DFT results

With rev-vdW-DF2, we obtain for Al(CH3)2Cl* → Al(CH3)2* + Cl* on NiAl(110), Al/Ni termination, 2.4 OCH(CH3)CH2NMe2 per nm² precoverage (1.64 nm² cell, dmap: 1-dimethylamino-2-propoxide) (remark: the layer has a lower arrangement that the search missed) a stretched Al-Cl bond length in the TS geometry (bond breaking) of 3.20 Å, an abs(ν_imag) at the TS, rigid slab of 37 cm^-1, a q_Bader(ads) at the TS of -0.27 e and a ZPE difference between transition state and initial state of -0.01 eV.